Calculated properties

* gas-phase dissociation SiMeCl2⁺ → SiCl2⁺ + CH3: ωB97M-V//ωB97X-D3(BJ) (remark: not checked against measurements) 0 K dissociation energy 4.40 eV
* gas-phase dissociation GeH2(thf)⁻ (in loosely held pieces) → GeH(thf)⁻ (as loosely held pieces) + H, thf: tetrahydrofuran: ωB97M-V//ωB97X-D3(BJ) (remark: not checked against measurements) 0 K dissociation energy 2.88 eV
* gas-phase dissociation AlMe2(SiH3)⁻ → AlMe2⁻ + SiH3: ωB97M-V//ωB97X-D3(BJ) (remark: not checked against measurements) 0 K dissociation energy 2.51 eV
* gas-phase dissociation SnH3(OiPr)⁻ → SnH3 + OiPr⁻: ωB97M-V//ωB97X-D3(BJ) (remark: not checked against measurements) 0 K dissociation energy 1.59 eV
* loss of Cl⁻ from gaseous MoCl3⁻ to give MoCl2: ωB97M-V//ωB97X-D3(BJ) (remark: not checked against measurements) 0 K dissociation energy 2.86 eV
* gas-phase dissociation Hf(NMe2)3(OH)⁻ → Hf(NMe2)3 + OH⁻: ωB97M-V//ωB97X-D3(BJ) (remark: not checked against measurements; more diffuse functions might bind the anion more; the ion is at best metastable) 0 K dissociation energy 3.45 eV
* gas-phase release of a singly charged bromine cation from MoClBr4⁺ to form MoClBr3: ωB97M-V//ωB97X-D3(BJ) (remark: not checked against measurements; unsure, as CCSD(T) disagrees; a ground state's spin is unsure) 0 K dissociation energy 3.52 eV
* the gas-phase dissociation Si(OH)2(OEt)⁻ → Si(OH)(OEt) + OH⁻: ωB97M-V//ωB97X-D3(BJ) (remark: not checked against measurements) 0 K dissociation energy 3.00 eV
* the gas-phase dissociation MoCl(OMe)⁻ → MoCl + OCH3⁻: ωB97M-V//ωB97X-D3(BJ) (remark: not checked against measurements) 0 K dissociation energy 3.45 eV
* gas-phase dissociation MnCp(NH2)⁺ → Mn(NH2)⁺ + Cp: ωB97M-V//ωB97X-D3(BJ) (remark: not checked against measurements) 0 K dissociation energy 3.14 eV
* the gas-phase dissociation Si(tBu)Cl3⁺ → Si(tBu)Cl2⁺ + Cl: ωB97M-V//ωB97X-D3(BJ) (remark: not checked against measurements) 0 K dissociation energy 2.34 eV
* gas-phase fragmentation [PtO(OH)2]⁺ → [PtO(OH)]⁺ + OH: ωB97M-V//ωB97X-D3(BJ) (remark: not checked against measurements; unsure, as CCSD(T) disagrees) 0 K dissociation energy 2.68 eV
* gas-phase dissociation SiMe2I⁺ → SiMe2⁺ + I: ωB97M-V//ωB97X-D3(BJ) (remark: not checked against measurements) 0 K dissociation energy 3.38 eV
* reaction NF2Br⁺(g) → NF2⁺(g) + Br(g): ωB97M-V//ωB97X-D3(BJ) (remark: not checked against measurements) 0 K dissociation energy 1.68 eV
* loss of H⁻ from gaseous ZnH(SH)⁻ to give Zn(SH): ωB97M-V//ωB97X-D3(BJ) (remark: not checked against measurements) 0 K dissociation energy 2.72 eV
* breakup of the loosely bound anionic complex CH2BrI⁻ into free Br⁻ and neutral CH2I in vacuum: ωB97M-V//ωB97X-D3(BJ) (remark: not checked against measurements) 0 K dissociation energy 0.59 eV
* gas-phase dissociation MoCpMe(CO)3⁻ (rearranged) → MoCp(CO)3⁻ + CH3: ωB97M-V//ωB97X-D3(BJ) (remark: not checked against measurements) 0 K dissociation energy 0.37 eV
* loss of I⁻ from gaseous AlFI2⁻ to give AlFI: ωB97M-V//ωB97X-D3(BJ) (remark: not checked against measurements) 0 K dissociation energy 1.92 eV
* gas-phase dissociation ZnEtF⁻ → ZnEt⁻ + F: ωB97M-V//ωB97X-D3(BJ) (remark: not checked against measurements; the ion is at best metastable; a dipole-bound anion wouldn't show in this basis) 0 K dissociation energy 4.68 eV
* gas-phase dissociation SeMeBr⁻ → SeMe⁻ + Br: ωB97M-V//ωB97X-D3(BJ) (remark: not checked against measurements) 0 K dissociation energy 2.01 eV
* gas-phase dissociation MoEtCl4⁻ → MoEtCl3⁻ + Cl: ωB97M-V//ωB97X-D3(BJ) (remark: not checked against measurements) 0 K dissociation energy 3.45 eV
* gas-phase dissociation Mo(NCMe)⁺ (rearranged) → Mo⁺ + MeCN, NCMe: acetonitrile: ωB97M-V//ωB97X-D3(BJ) (remark: not checked against measurements) 0 K dissociation energy 2.09 eV
* gas-phase release of a singly charged chlorine cation from PCl3⁺ to form PCl2: ωB97M-V//ωB97X-D3(BJ) (remark: not checked against measurements) 0 K dissociation energy 6.52 eV
* dissociation of ZrH2Cl2⁻ into ZrH2Cl⁻ and Cl in the gas phase: ωB97M-V//ωB97X-D3(BJ) (remark: not checked against measurements; a ground state's spin is unsure) 0 K dissociation energy 5.58 eV